[PET-MAD-S 1.6 (machine-learned potential)] delta-AuSn (space group P63/mmc), (10-10) facet, 15.0 Å thick: surface energy γ = 0.69 J m⁻²
[PBEsol] Sc2AlN3 (space group P-3m1), Zn dopant on an Al site (Zn_Al), 1 out of 4: ΔE_sub = 3.87 eV
[r2SCAN] willemite-II Si3N4 (space group I-43d), O dopant on a N site (O_N), x_O = 3.12%: cell parameter a = 6.450 angstrom, mean distance between the dopant and its 3 nearest neighbours = 1.820 angstrom, relative change in volume per atom = 0.376 %
[PET-MAD-S 1.6 (machine-learned potential)] LaPt2GeSi (space group P4/nmm): Voigt–Reuss–Hill shear modulus = 36.67 GPa, modulus of elasticity (Hill average) = 99.69 GPa, second-order elastic constant C11 = 182.5 GPa, second-order elastic constant C12 = 66.12 GPa, second-order elastic constant C13 = 95.99 GPa, second-order elastic constant C33 = 184.8 GPa
[PBE] RuFe2Ni (space group P4/mmm): formation energy = 0.14 eV per atom
[PBEsol] Re2CrMoO12 (space group I4/mmm) (remark: doubtful: the cell and its end members may not have kept one structure): excess enthalpy over a mechanical mixture of P4/mmm ReMoO6 and P4/mmm ReCrO6 = -14.84 meV/atom
[PBE+D3(BJ)] HfZrN2Cl2 (space group R3m), isolated sheet, number of layers: 3: average distance from each atom to its closest neighbor = 2.325 angstrom, thickness between the outermost atoms = 24.60 angstrom, average interlayer distance d = 9.187 angstrom
[HSE06] ordered Hg0.8Zn0.2Te (space group R3m), (11-20) facet, 6.8 Å thick: ionization potential (IP) = 5.43 eV
[PBEsol] CsCNO (space group Pnma), (100) surface, 11.7 Å film: surface energy γ = 0.10 J m⁻²
[PBE0@PBE] ordered Si0.5Ge0.5 (space group I-4m2), (100) facet, film thickness: 5.9 Å, termination: H: computed E_g (direct) = 2.780 eV
[PBEsol+D3] Ga6AsP3Sb2 (space group P1): effective mass of electrons = 0.06 m_0
[PBEsol] AlN (space group Fm-3m), (001) facet, 14.2 Å thick: ionization potential (IP) = 4.82 eV [measured: AlN (P63mc): ionisation energy 9.5 eV (air-exposed epitaxial film, unchanged after sputter and anneal, synchrotron ARUPS)]
[r2SCAN] ThNi (space group Pnma), Mn dopant on a Ni site (Mn_Ni) (site 2 of 2), 1 out of 16: ΔE_sub = 1.57 eV
[EAM (force field)] NiFe (space group R-3m), (11-20) facet, 7.6 Å thick: surface energy γ = 1.85 J m⁻²
[PBEsol] rock-salt AgCl (space group Fm-3m), (001) facet, 5.4 Å thick: computed E_g (direct) = 2.146 eV [measured: bulk AgCl (Fm-3m): smallest direct gap 5.15 eV]
[LDA] ordered Si0.5Ge0.25Sn0.25 (space group R3m), (11-20) facet, film thickness: 4.1 Å, termination: H (remark: doubtful: it includes the strain energy of another functional's geometry): excess energy per unit surface area vs. the bulk and free H2 molecules = 0.062 J m⁻²
[PBE] InBi (space group P4/nmm), (001) facet, 9.7 Å thick: work function φ = 4.16 eV
[r2SCAN] WGe2 (space group I4/mmm), (001) facet, 8.2 Å thick: density of electronic states g(E) within roughly 0.2 eV on either side of the Fermi level = 0.580 states/eV per atom
[PET-OMat-S (machine-learned potential)] CaZrCo4Si4 (space group C2/m), neutral Si-on-Co antisite (site 1 of 2), 30-atom cell, from the pure elements: ΔE_f = 1.34 eV
[PBEsol] CuAu-ordered AlInAs2 (space group P-4m2), neutral As vacancy, under +2.4% of biaxial strain in the (001) plane (on the ordered crystal's own axes), 32-atom cell: computed largest energy gap near the Fermi level = 0.850 eV, computed energy separation between the highest filled and lowest empty states = 0.000 eV
[HSE06] LuTaO4 (space group Pc), (010) facet, 5.0 Å thick: ionization potential (IP) = 8.55 eV
[PBEsol] SmCd (space group Pm-3m), (110) facet, 5.5 Å thick (remark: doubtful: it includes the strain energy of another functional's geometry): surface energy γ = 0.55 J m⁻²
[LDA] ordered Zr0.25Ti0.75Si (space group Pm): density of electronic states g(E) within roughly 0.4 eV on either side of the Fermi level = 0.409 states/eV per atom
[MACE-MPA-0 (machine-learned potential)] NiCuAl3 (space group P3m1), (11-20) surface, 4.1 Å film: surface energy γ = 1.31 J m⁻²